- surface reaction IrF6(ads) + B(ads) → IrF5(ads) + BF(ads) on Ir(100): r2SCAN+rVV10//rev-vdW-DF2 (remark: the same calculation in rev-vdW-DF2 missed its lab check) energy barrier measured from the isolated adsorbed reactants 0.72 eV